First-principles data

According to r²SCAN, Zr at the Σ17 (530)[001] symmetric tilt boundary in bcc Mo (1 solute atom per 0.87 nm²) (remark: only its sign was checked against measurements) has a change in Griffith work of interfacial separation per solute atom (Rice-Wang, negative if embrittling), solute at the energetically preferred site on either fracture surface of -0.55 eV and an areal change in separation energy caused by the solute, for the most favorable site on either fracture surface of -0.10 J/m².

According to GGA-PBEsol, interstitial O at the (211) TB in C11b-type WSi2 (1 solute atom per 0.85 nm²) (remark: not checked against measurements) has a ΔW_sep per solute atom (Rice-Wang), as-cleaved solute site, negative for embrittlement of -2.37 eV.

At the GGA-PBEsol level, Bi at the Cu Σ11 (113) symmetric tilt GB with [1-10] tilt axis (fcc) (1 solute atom per 0.85 nm²) (remark: only its sign in r2SCAN was checked against measurements) shows a change in Griffith work of interfacial separation per solute atom (Rice-Wang, negative if embrittling), solute at the energetically preferred site on either fracture surface of -2.35 eV.

At the r²SCAN level, nitrogen at the coincidence-site-lattice interface between copper (111) and nitrogen-terminated TiN(111) (1 solute per 0.66 nm², 4:3 surface unit cell match, twist angle 30°, TiN strain -2.4% and -2.4%) (remark: this method missed its lab check; an idealized interface, with no sites tried inside the TiN) shows a solute-induced change in the work of separation per solute atom in the Rice-Wang model, solute on the TiN side after fracture (negative = embrittling) of -1.38 eV and a solute effect on work of separation, ΔW_sep per unit area, solute on the TiN cleavage surface of -0.33 J/m².

At the RPBE level, an interstitial fluorine atom at the commensurate interface between tetragonal WSi2(110) and the Ta-terminated (0001) surface of WC-type TaN (1 solute per 0.71 nm², 4:9 surface unit cell match, twist angle 0.2°, TaN strain 3.1% and 2.3%) (remark: the same calculation in r2SCAN missed its lab check; an idealized interface, with no sites tried inside the TaN; the conductor would break within itself first) shows a solute-induced change in the work of separation per solute atom in the Rice-Wang model, solute on the TaN side after fracture (negative = embrittling) of -3.70 eV.

According to GGA-PBEsol, the W_Mo substitutional defect at the (112) symmetric [1-10]-tilt grain boundary in C11b MoSi2 (1 solute atom per 0.82 nm²) (remark: not checked against measurements) has a change in Griffith work of interfacial separation per solute atom (Rice-Wang, negative if embrittling), solute at the energetically preferred site on either fracture surface of 0.05 eV.

At the RPBE level, interstitial N at the Σ3 (112)[1-10] symmetric tilt grain boundary in L12 Al3Sc (1 solute atom per 1.64 nm²) (remark: not checked against measurements; the cut leaves faces that lie above the crystal's plain ones) shows a change in Griffith work of interfacial separation per solute atom (Rice-Wang, negative if embrittling), solute at the energetically preferred site on either fracture surface of -0.47 eV.

According to r²SCAN, S replacing Si at the coincidence-lattice interface between Si-terminated CoSi2(111) and Ta-terminated TaN(0001) in the WC structure (1 solute per 0.86 nm², 7:12 surface unit cell match, twist angle 10.9°, TaN strain -2.2% and -2.2%) (remark: this method missed its lab check; an idealized interface, with no sites tried inside the TaN; the conductor would break within itself first) has a solute-induced change in the work of separation per solute atom in the Rice-Wang model, solute on the TaN side after fracture (negative = embrittling) of -2.21 eV and a solute effect on work of separation, ΔW_sep per unit area, solute on the TaN cleavage surface of -0.41 J/m².